the splitting of the germanium model compound Ge(GeH3)(OH)2-GeH3 at the Ge-Ge bond by the OH⁻ anion in water (2 additional explicit H₂O, etchant at 1 mol L⁻¹, associative reaction path) was studied in r²SCAN-D4/SMD//B3LYP-D4 (remark: this method missed its lab check; the change with temperature is unreliable; ωB97M-V's barriers for Ge and SiGe are far above those from measured etch rates), where its log10 of the Eyring rate constant per bond (s⁻¹) at 80 °C and 1 M etchant equals 5.0.

Within r²SCAN-D4/SMD//B3LYP-D4, H3PO4-induced In–O bond scission in In(OH)2(H2O)-OSi(OH)3 (a cluster representing indium silicate) in water (3 additional explicit waters, etchant concentration 1 mol/L, via initial coordination of the entering group to the metal) (remark: this method missed its lab check; the change with temperature is unreliable; the metal has fewer neighbors than in many solids, so may react far more easily than its film; the metal may hold too few waters; ωB97M-V's barriers on metals are below measured ones; forms with a further bridge, which can be much lower, were left out) is found to have a log10 of the Eyring rate constant per bond (s⁻¹) at 80 °C and 1 M etchant of 5.9 and a log10 of the Eyring rate constant per bond (s⁻¹) at 160 °C and 1 M etchant of 7.4.

the aqueous cleavage of the Mo-O bond of MoO2(OH)-OMoO2OH (a cluster model of MoO3) by H2SO4 (3 further explicit waters, etchant at 1 mol/L, its parts already together, a path on which the metal first binds the new group) was studied in PBE0-D3(BJ)/SMD//B3LYP-D4 (remark: this method missed its lab check; the change with temperature is unreliable; the metal has fewer neighbors than in many solids, so may react far more easily than its film; the metal may hold too few waters; ωB97M-V's barriers on metals are below measured ones; forms with a further bridge, which can be much lower, were left out), where its log10 of the pseudo-first-order Eyring rate constant per bond in s⁻¹ at 80 °C and 1 mol/L preassociated etchant equals 3.1 and its log10 of the pseudo-first-order Eyring rate constant per bond in s⁻¹ at 160 °C and 1 mol/L preassociated etchant equals 2.8.

HF-mediated Si–Ge bond scission in the SiGe model cluster SiH2(GeH3)-GeH3 in water (6 additional explicit H₂O, etchant at 1 mol L⁻¹, associative reaction path) was studied in ωB97M-V/C-PCM//B3LYP-D4 (remark: this method missed its lab check; the change with temperature is unreliable; rough, as its top isn't a saddle; ωB97M-V's barriers for Ge and SiGe are far above those from measured etch rates), where its log10 of the Eyring rate constant per bond (s⁻¹) at 80 °C and 1 M etchant equals -3.8.

Within LC-ωPBE-D3(BJ)/SMD//B3LYP-D4, the aqueous cleavage of the Si-H bond of Si(OSiH3)2(SiH3)-H (a cluster model of silicon's native oxide) by acid hydrolysis with H3O⁺ (3 more waters included explicitly, 1 mol dm⁻³ etchant, proceeds directly with no adduct) (remark: this method missed its lab check; the change with temperature is unreliable; probably too high, as the hydronium must stay beside the bond) is found to have a log10 of the Eyring rate constant per bond (s⁻¹) at 80 °C and 1 M etchant of -6.8 and a log10 of the Eyring rate constant per bond (s⁻¹) at 160 °C and 1 M etchant of -4.9.

Within PBE0-D3(BJ)/SMD//B3LYP-D4, Si-N bond breaking by H2O (HF-assisted, aqueous, Si3N4 cluster model Si(NH2)2(OH)-NHSiH3) (3 additional explicit H₂O, etchant at 1 mol L⁻¹, associative reaction path) (remark: this method missed its lab check; the change with temperature is unreliable; probably overstates the barrier, as another protonated group would leave first; ωB97M-V's Si-N barriers are far below those from measured etch rates) is found to have a log10 of the Eyring rate constant per bond (s⁻¹) at 80 °C and 1 M etchant of 3.5.

the aqueous cleavage of the Si-O bond of SiH(SiH3)2-OH (a cluster model of silicon) by OH⁻ (3 additional explicit H₂O, etchant at 1 mol L⁻¹, associative reaction path) was studied in DLPNO-CCSD(T)/CBS//B3LYP-D4 plus ωB97M-V/SMD solvation (remark: this method missed its lab check; the change with temperature is unreliable), where its log10 of the Eyring rate constant per bond (s⁻¹) at 80 °C and 1 M etchant equals 4.2.

Within r²SCAN-D4/SMD//B3LYP-D4, hydrolysis of the Ti–O bond in the TiO2 cluster model Ti(OH)3-OTi(OH)3 by H2O in aqueous solution (2 extra explicit H2O, pure water, hydrolysis reaction) (remark: this method missed its lab check; the change with temperature is unreliable; the metal has fewer neighbors than in many solids, so may react far more easily than its film; the metal may hold too few waters; ωB97M-V's barriers on metals are below measured ones; forms with a further bridge, which can be much lower, were left out) is found to have a log₁₀(k_TST/s⁻¹) per bond (pure H₂O, 80 °C) of 6.3 and a log₁₀(k_TST/s⁻¹) per bond (pure H₂O, 160 °C) of 5.8.

Si-Si bond cleavage in SiH(SiH3)2-SiH3 (a cluster model of silicon) by F⁻ in aqueous solution (no extra explicit H2O, [etchant] = 1 M, associative mechanism) was studied in ωB97M-V/C-PCM//B3LYP-D4 (remark: this method missed its lab check; the change with temperature is unreliable; rough, as its top isn't a saddle; with so few waters the barrier may be far off), where its log10 of the Eyring rate constant per bond (s⁻¹) at 80 °C and 1 M etchant equals 3.3.

Si–H oxidation in Si(SiH3)3–H (Si cluster model) by H2O2(aq) (extra explicit H2O: 3, etchant: 1 mol/L, mechanism: one-step oxidation) was studied in LC-ωPBE-D3(BJ)/SMD//B3LYP-D4 (remark: this method missed its lab check; the change with temperature is unreliable), where its log10 of the Eyring rate constant per bond (s⁻¹) at 80 °C and 1 M etchant equals -13.3.

Within ωB97M-V/C-PCM//B3LYP-D4, the Si–N bond-breaking reaction between NH3 and SiF3-NHSiH3 (silicon nitride in the cluster approximation) under aqueous conditions (3 additional explicit H₂O, etchant at 1 mol L⁻¹, associative reaction path) (remark: this method missed its lab check; ωB97M-V's Si-N barriers are far below those from measured etch rates) is found to have a log10 of the Eyring rate constant per bond (s⁻¹) at 25 °C and 1 M etchant of 4.6.

Si-H bond oxidation by aqueous peracetic acid (Si cluster model Si(SiH3)3-H) (extra explicit H2O: 3, etchant: 1 mol/L, mechanism: one-step oxidation) was studied in ωB97M-V/C-PCM//B3LYP-D4 (remark: this method missed its lab check; the change with temperature is unreliable; another saddle is lower in this method), where its log10 of the Eyring rate constant per bond (s⁻¹) at 80 °C and 1 M etchant equals -11.6.

the B(NH2)2–NHB(NH2)2 cluster model of boron nitride with its B–N bond cleaved by HF plus H3O⁺ in aqueous solution (3 additional explicit water molecules, 1 M preassociated etchant, associative pathway) was studied in r²SCAN-D4/SMD//B3LYP-D4 (remark: this method missed its lab check; the change with temperature is unreliable; probably overstates the barrier, as another protonated group would leave first), where its log10 of the pseudo-first-order Eyring rate constant per bond in s⁻¹ at 80 °C and 1 mol/L preassociated etchant equals 1.8.

the aqueous cleavage of the Sc-O bond of ScCl2(H2O)-OSc(OH)2(H2O) (a cluster model of Sc2O3) by water (3 further explicit waters, in pure water, hydrolysis) was studied in LC-ωPBE-D3(BJ)/SMD//B3LYP-D4 (remark: this method missed its lab check; the change with temperature is unreliable; the metal has fewer neighbors than in many solids, so may react far more easily than its film; the metal may hold too few waters; ωB97M-V's barriers on metals are below measured ones; forms with a further bridge, which can be much lower, were left out), where its log₁₀(k_TST/s⁻¹) per bond (pure H₂O, 80 °C) equals 4.2 and its log₁₀(k_TST/s⁻¹) per bond (pure H₂O, 160 °C) equals 5.5.

Within ωB97M-V/C-PCM//B3LYP-D4, the aqueous cleavage of the Si-Si bond of Si(SiH3)F2-SiH3 (a cluster model of silicon) by OH⁻ (4 further explicit waters, etchant at 1 mol/L, associative path) (remark: this method missed its lab check; the change with temperature is unreliable) is found to have a log10 of the Eyring rate constant per bond (s⁻¹) at 80 °C and 1 M etchant of 6.7.

Within ωB97M-V/C-PCM//B3LYP-D4, the aqueous cleavage of the Si-H bond of Si-H on the dimer of a nine-atom cage cut from Si(100) and capped with H (a cluster model of silicon) by F⁻ (3 further explicit waters, etchant at 1 mol/L, associative path) (remark: this method missed its lab check) is found to have a log10 of the Eyring rate constant per bond (s⁻¹) at 25 °C and 1 M etchant of -11.2.